Task: estimate the GGA-PBE result for NaCrTe₂ (Fd3̄m).
Answer: volume per atom 26.1 A^3/atom

Q: What does HSEsol give for Tl₃NbSe₄ (I4̄3m)?
A: The magnetic moment is 0.00 Bohr magnetons per atom.

Task: estimate the r2SCAN+U result for CsVF₃ (R3̄m).
Answer: calculated Eg (direct) 3.53 eV

Q: What does GGA-PBE give for NaLiCrO₄ (I4̄)?
A: The volume per atom is 15.0 A^3/atom.

Q: What does r²SCAN give for CsHfF5 (C2/m)?
A: The formation enthalpy is -3.79 eV/atom.

Task: estimate the r²SCAN result for DyAuSi (P6̄m2).
Answer: formation enthalpy -0.90 eV/atom

Task: estimate the r²SCAN result for ScFeInAl₄ (P4/mmm).
Answer: formation enthalpy -0.34 eV/atom

Q: What does r²SCAN give for NaIn₂ (Imma)?
A: The magnetic moment is 0.00 Bohr magnetons per atom.

Q: What does GGA-PBEsol give for BaCuO₂ (barium cuprate) (Pnma)?
A: The volume per atom is 15.7 A^3/atom.

Task: estimate the r²SCAN result for BaMg₂P₂ (I4/mmm).
Answer: magnetic moment 0.00 Bohr magnetons per atom

Task: estimate the r²SCAN result for Cu₂ZnTiS₄ (Pmn2₁).
Answer: volume per atom 18.9 A^3/atom

Q: What does r2SCAN+rVV10 give for TlHgO (C2/m)?
A: The formation enthalpy is -0.50 eV/atom.

Q: What does r²SCAN give for YZn₂ (P6/mmm)?
A: The magnetic moment is 0.00 Bohr magnetons per atom.

Q: What does r2SCAN+rVV10 give for HgSnTeO₆ (P4₂nm)?
A: The magnetic moment is 0.00 Bohr magnetons per atom.

Q: What does HSEsol give for CsCdF3 (Pm-3m)?
A: The volume per atom is 17.5 A^3/atom.

Q: What does PBEsol+DMFT at 600 K give for LiNiO2 (C2/m) (double counting: following, kelvin: 600)?
A: The proportion of states on the magnetic ions at that gap's poorer edge is 0.0 %.

Q: What does PBE+U give for Cs₃Co₃FeO₈ (P4̄)?
A: The calculated density is 4.30 g/cm3.

Q: What does r2SCAN+U+rVV10 give for K₂V₂HCl₅ (Amm2)?
A: The magnetic moment is 0.00 Bohr magnetons per atom.

Task: estimate the r2SCAN+U result for rock-salt CoO (Fm-3m).
Answer: elastic shear modulus 79.7 GPa and Young modulus 210 GPa
In experiments on it, the shear modulus is 70 GPa (cubic, 293 K, polycrystal average from single-crystal data) and the Young's modulus is 191 GPa (polycrystal, 298 K).

Q: What does r2SCAN+rVV10 give for ZnHfN₂ (P6₃mc)?
A: The magnetic moment is 0.00 Bohr magnetons per atom.

Task: estimate the r²SCAN result for LaMg₂ (P6/mmm).
Answer: calculated density 3.65 g/cm3, formation energy ΔEcp relative to the most competing phases 32 meV atom⁻¹, cohesion energy 2.57 eV/atom and density of states at the Fermi level 0.80 per eV per atom
Measurements on LaMg2 (Fd-3m) find a density of 3.677 g/cm³.

Task: estimate the r²SCAN result for BaNiAs₂ (Pmma).
Answer: formation enthalpy -0.77 eV/atom

Q: What does r2SCAN+rVV10 give for Na₃LaBr₆ (C2)?
A: The calculated energy band gap is 4.49 eV.

Q: What does r²SCAN give for hexagonal FeGe (P6/mmm)?
A: The calculated density is 7.27 g/cm3, the formation energy ΔEcp relative to the most competing phases is 58 meV atom⁻¹, the cohesion energy is 4.26 eV/atom and the density of states at the Fermi level is 0.64 per eV per atom.

Q: What does r²SCAN give for KMgFe₄As₄ (P4/mmm)?
A: The max. atomic moment is 2.60 μ_B, the μ0M is 0.00 T, the absolute spin polarisation at the Fermi level is 0.0 % and the E(lowest non-FM order) − E(FM) is -82 meV per magnetic atom.

Q: What does r²SCAN give for Co₂PtO₅ (C2/c)?
A: The max. atomic moment is 0.06 μ_B, the μ0M is 0.00 T and the E(lowest non-FM order) − E(FM) is 18 meV per magnetic atom.

Task: estimate the HSE result for Fe₂MoO₄ (molybdenum ferrite) (P4₁22).
Answer: volume per atom 11.2 A^3/atom

Task: estimate the PBE+U result for Ac2NiCoO6 (R-3).
Answer: calculated density 8.96 g/cm3

Q: What does HSE give for La₄Sn₂BrCl₃ (P3̄m1)?
A: The calculated Eg (direct) is 0.98 eV.

Task: estimate the r2SCAN+U result for Fe₂O₃ (diiron trioxide) (P3m1).
Answer: formation enthalpy -1.62 eV/atom
Measurements on Fe2O3 (α, haematite, corundum type, R-3c) find a formation enthalpy of -822 kJ/mol, or -1.7 eV/atom (298 K).

Q: What does r²SCAN give for Li2MnSeS (I212121)?
A: The magnetic moment is 0.00 Bohr magnetons per atom.

Q: What does GGA-PBE give for LaHfNbO₆ (P312)?
A: The magnetic moment is 0.00 Bohr magnetons per atom.